DFT results

[r²SCAN] B3 Co1 Mn1 in No. 63, (010) slab (remark: on (010), next to Co): barrier to splitting gaseous H2 in r2SCAN = 0.24 eV, barrier to splitting adsorbed H2 in r2SCAN = 0.48 eV, transition-state energy for splitting H2 in r2SCAN = 0.24 eV
[r²SCAN] anti-Th3P4-type Gd₄Bi₃, (211) slab (remark: on the second side of (211), next to Gd): barrier to splitting gaseous H2 in r2SCAN = 0.09 eV, barrier to splitting adsorbed H2 in r2SCAN = 0.33 eV, transition-state energy for splitting H2 in r2SCAN = 0.09 eV, energy of H2's fragments side by side in r2SCAN = -1.46 eV
[r²SCAN] Au2 Ge2 Li1 Na1 in No. 44, (011) slab (remark: on the NaAu side of (011), next to Au): barrier to splitting gaseous H2 in r2SCAN = 0.72 eV, energy of H2's fragments side by side in r2SCAN = 0.17 eV, transition-state energy for splitting H2 in r2SCAN = 0.72 eV
[r²SCAN] Cd3 S4 Zn1 in No. 215, (100) slab (remark: on (100), nearest to Cd and S): barrier to splitting gaseous H2 in r2SCAN = 0.889 eV, energy of H2's fragments side by side in r2SCAN = 0.31 eV, transition-state energy for splitting H2 in r2SCAN = 0.89 eV
[r²SCAN] Ca7 In3 O2 in No. 65, (010) slab (remark: on the Ca2O side of (010), nearest to Ca): barrier to splitting gaseous H2 in r2SCAN = 0.236 eV, transition-state energy for splitting H2 in r2SCAN = 0.24 eV
[r²SCAN] Ge1 S2 Y3 in No. 71, (103) slab (remark: on (103), next to Ge and Y): barrier to splitting gaseous H2 in r2SCAN = 0.522 eV, barrier to splitting adsorbed H2 in r2SCAN = 0.74 eV, transition-state energy for splitting H2 in r2SCAN = 0.52 eV, energy of H2's fragments side by side in r2SCAN = 0.45 eV
[r²SCAN] orthorhombic La₂Ti₂O₇ in No. 36, (100) slab (remark: on (100), next to La and O): barrier to splitting gaseous H2 in r2SCAN = 0.326 eV, barrier to splitting adsorbed H2 in r2SCAN = 0.44 eV, transition-state energy for splitting H2 in r2SCAN = 0.33 eV, energy of H2's fragments side by side in r2SCAN = 0.28 eV
[r²SCAN] AgCuZnSnSe4 in I-4, (100) surface (remark: on (100), next to Se): barrier to splitting gaseous H2 in r2SCAN = 1.126 eV, transition-state energy for splitting H2 in r2SCAN = 1.13 eV